DFT results

With r2SCAN+SOC, we obtain for Pd₄Se in P4̄2₁c, No. 114 (-2% equibiaxial strain in (001)) an average DOS within approximately ±0.2 eV of the Fermi level of 0.458 states/eV per atom, a total energy per atom referenced to zero strain of 5.215 meV atom⁻¹ and a mean in-plane normal stress in the tension-positive convention of -2.464 GPa.
With LDA, we obtain for SnCl₂ in C2/m, No. 12 a frequency of the lowest Γ-point optical mode (negative values denote imaginary frequencies) of 40.09 1/cm.
Calculations on Cd₃SnS₂Se₂ in R3m, No. 160 with PET-MAD-S 1.6 (machine-learned potential) yield a frequency of the lowest Γ-point optical mode (negative values denote imaginary frequencies) of 47.94 1/cm.
Calculations on ordered NiZr₀.₅Ti₀.₅O₃ in R3, No. 146 with PBEsol (remark: doubtful) yield a directionally averaged hole effective mass (harmonic mean) of 1.829 m_e.
Calculations on SnZn₂S₄ in I4̄2m, No. 121 with PBEsol yield an incompressibility of 39 GPa.
Calculations on BiInTe₂ in C2/m, No. 12 with r²SCAN yield a volume per atom of 38.1 Å³ per atom.
Calculations on AlZnNiZr in P3̄m1, No. 164 with PET-OMat-S (machine-learned potential) yield a Voigt–Reuss–Hill shear modulus of 59.07 GPa, a Hill-averaged Young's modulus of 151.7 GPa, an elastic tensor component C11 of 202.5 GPa, an elastic tensor component C12 of 84.00 GPa, an elastic tensor component C13 of 73.96 GPa and an elastic tensor component C33 of 186.1 GPa.
Calculations on dehydroxylated pyrophyllite (Al₂Si₄O₁₁) (+1.5% equibiaxial strain in (001)) with HSE06+D3(BJ) (remark: without LO-TO splitting) yield an ω_max(Γ) of 1128 1/cm.
With sX-LDA, we obtain for NaGeO₆I in P312, No. 149 (-3% equibiaxial strain in (0001)) a volume per atom of 11.1 Å³ per atom.
Calculations on HfSeS in P3m1, No. 156 ((1+1) SL) with rev-vdW-DF2 yield a highest zone-center phonon frequency of the computed cell of 299.3 1/cm.
With MS-PBEl, we obtain for BaTiAs2 in P63/mmc (on the lattice of BaHfAs2) an average DOS within approximately ±0.2 eV of the Fermi level of 0.249 states/eV per atom.
With PET-MAD-S 1.6 (machine-learned potential), we obtain for PdRuTi₄ in P4/mmm, No. 123 (-2% equibiaxial strain in (001)) a total energy per atom referenced to zero strain of 5.396 meV atom⁻¹ and a mean in-plane normal stress in the tension-positive convention of -2.534 GPa.
Calculations on Al₄In₂Sb₃As₃ in P3m1, No. 156 with MACE-MPA-0 (machine-learned potential) yield a Voigt–Reuss–Hill shear modulus of 21.44 GPa, a Hill-averaged Young's modulus of 56.28 GPa, an elastic tensor component C11 of 75.56 GPa, an elastic tensor component C12 of 37.11 GPa, an elastic tensor component C13 of 31.73 GPa and an elastic tensor component C33 of 99.38 GPa.
Calculations on Mg4ZnO5 in Immm with B3LYP yield a calculated smallest valence-to-conduction band gap at the same k-point of 5.897 eV.
With SevenNet-l3i5 (machine-learned potential), we obtain for PbZr₂HfO₈ in I4̄2m, No. 121 (at p = 7.5 GPa) a volume per atom of 11.4 Å³ per atom.
With r²SCAN, we obtain for ordered Mg₀.₅Zn₁.₅Pd in P6/mmm, No. 191 (remark: without LO-TO splitting) an ω_max(Γ) of 285 1/cm.
Calculations on beta-TaNO in P21/c with PBEsol yield an ε_∞ (isotropic average) of 8.876 and a mean long-wavelength refractive index of 2.979.
Calculations on AuAgBaS₂ in Cmme, No. 67 with optPBE-vdW yield an enthalpy of formation of -1.01 eV/atom.
Calculations on Ir4NiSi2 in R-3m (+3% biaxial strain in the (0001) plane) with r²SCAN yield an out-of-plane strain normal to (0001) of -2.207 %.
Calculations on AlZnMg in I4mm, No. 107 with PBEsol yield an average DOS within approximately ±0.2 eV of the Fermi level of 0.317 states/eV per atom, an average Fermi velocity of 11.98 10⁵ m/s, a Voigt–Reuss–Hill shear modulus of 28.65 GPa, a Hill-averaged Young's modulus of 74.79 GPa, an elastic tensor component C11 of 100.3 GPa and an elastic tensor component C12 of 45.42 GPa.
With MACE-MPA-0 (machine-learned potential), we obtain for IrCrTa₂ in P4/mmm, No. 123 (at p = 8 GPa) a frequency of the lowest Γ-point optical mode (negative values denote imaginary frequencies) of 92.65 1/cm.
With HSE06, we obtain for In₃Se₂S₂ in C2/m, No. 12 an incompressibility of 47 GPa.
Calculations on Si₇C in Cm, No. 8 with PBEsol yield an average DOS within approximately ±0.2 eV of the Fermi level of 0.108 states/eV per atom.
Calculations on In₂TlCsBr₄ in P2/m, No. 10 with r²SCAN (remark: doubtful) yield a conduction-band effective mass of 0.41 m_e.
With PBEsol, we obtain for NaZnAs in P63/mmc a volume per atom of 21.6 Å³ per atom.
With HSE06, we obtain for GaO in Imm2 (+0.5% uniaxial strain along [010]) a calculated smallest valence-to-conduction band gap at the same k-point of 2.828 eV.
Calculations on B2AsSb in R3m (+1.6% biaxial strain in the (0001) plane) with TM yield a volume per atom of 16.0 Å³ per atom.
With PBEsol, we obtain for KSrIrH6 in F-43m a Voigt–Reuss–Hill shear modulus of 20.35 GPa, a Hill-averaged Young's modulus of 51.64 GPa, an elastic tensor component C11 of 66.24 GPa, an elastic tensor component C12 of 22.73 GPa and an elastic tensor component C44 of 19.47 GPa.
Calculations on In₃MgBa₂ in Cm, No. 8 with r²SCAN yield an enthalpy of formation of -0.54 eV/atom.
Calculations on V2MoAu in P4/mmm with HSE06 yield a calculated bandgap energy of 0.00 eV.
With r2SCAN+rVV10, we obtain for MnSrCs₂I₆ in Fm3̄m, No. 225 an enthalpy of formation of -1.78 eV/atom.
Calculations on TaAlCa₂O₆ in Fm3̄m, No. 225 with SevenNet-l3i5 (machine-learned potential) yield an isotropic aggregate V_P of 7.586 km s⁻¹, a polycrystalline shear wave velocity of 4.244 km s⁻¹ and an elastic-constant Debye temperature T_D of 621.2 K.